First-principles data

Within r²SCAN, the Ba-Au-Zn compound BaAu4Zn6 (space group #187) is found to have a Bader partial charge averaged over Ba sites of 1.31 e, a Bader partial charge averaged over Au sites of -0.91 e and a Bader partial charge averaged over Zn sites of 0.39 e.
Within r²SCAN, the lanthanum silicide La3Si (space group #63) is found to have a Bader partial charge averaged over La sites of 0.64 e and a Bader partial charge averaged over Si sites of -1.93 e.